Simulation summary

With r²SCAN, we obtain for SrCu2S2 (#141) a volume per atom of 22 Å³ per atom. With r2SCAN+rVV10, we obtain for ScSn2Bi3 (#156) a volume per atom of 32 Å³ per atom. With r²SCAN, we obtain for YInW2N6 (P21/c) a volume per atom of 14 Å³ per atom. Calculations on Mn3InGaAs4 (P3m1) with r2SCAN+rVV10 yield a volume per atom of 22 Å³ per atom. Calculations on Sc3CrC4 (#194) with r²SCAN yield a volume per atom of 12 Å³ per atom. Calculations on CrHf3N5 (#36) with r²SCAN yield a volume per atom of 11 Å³ per atom. Calculations on BaZrNbSe5 (#174) with r²SCAN yield a volume per atom of 29 Å³ per atom. With r²SCAN, we obtain for Co2Be (I4/mmm) a volume per atom of 9 Å³ per atom. Calculations on BeAlBO4 (#63) with r²SCAN yield a volume per atom of 7 Å³ per atom. With r²SCAN, we obtain for YTi4N5 (#12) a volume per atom of 10 Å³ per atom. With r2SCAN+rVV10, we obtain for Mg3O2(TeO3) (P-1) a volume per atom of 13 Å³ per atom. Calculations on Ti3Cu3Sb4 (#166) with r2SCAN+rVV10 yield a volume per atom of 19 Å³ per atom.